Simulation summary

| Compound | Symmetry | System | Theory | Volume [Å³/atom] |
|---|---|---|---|---|
| Fe9CrV2 | P4/mmm | - | MACE-MPA-0 (machine-learned potential) | 11.1 |
| In2TeSe | P-6m2 | P-6m2 order with 33% unlike pairs | r2SCAN+D3(BJ) | 32.6 |
| Hf2Ni21C6 | Fm-3m | - | GGA-PBE | 9.9 |
| Ni3Pt | I4/mmm | - | HSE06 | 12.4 |